DFT results

The reaction O-[C3H9Si]* + Ru(EtCp)2 → O-Ru(EtCp)* + [C3H9Si]EtCp (Ru(EtCp)2 = bis(ethylcyclopentadienyl)ruthenium) at a full inhibitor layer of (diethylamino)trimethylsilane (bound by SiMe3(NEt2) + H* → SiC3H9* + C4H11N; 0.7 per nm²) on methylated amorphous SiO₂ with 2.8 × 10¹⁴ Si-CH₃/cm² and 1.4 × 10¹⁴ OH/cm² (SiOCH model) (A = 1.45 nm², P = 10 Pa) was studied in transition-state theory on rev-vdW-DF2//r²SCAN+rVV10 (remark: not checked against measurements; from a constrained structure, not a true saddle; one patch of a glass that a learned potential made; the slab may have a lower form; with estimated vibrations), where its log10 of the rate constant of the reaction from the adsorbed state in s⁻¹ (250 °C) equals -28.6.

Within transition-state theory on optB88-vdW//r²SCAN+rVV10, the reaction O-[C4H12NSi]* + MoO2Cl2 → O-MoOCl2(O[C4H12NSi])* at a full inhibitor layer of bis(dimethylamino)dimethylsilane (bound by SiMe2(NMe2)2 + H* → SiC4H12N* + C2H7N; 2.0 per nm²) on β-Si3N4(0001) with 6.0 OH and 6.0 NH per nm² (1.50 nm² cell, gas at 10 Pa) (remark: not checked against measurements; from a constrained structure, not a true saddle; the slab has a lower form; with estimated vibrations) is found to have a log10 of the rate constant of the reaction from the adsorbed state in s⁻¹ (400 °C) of -5.0.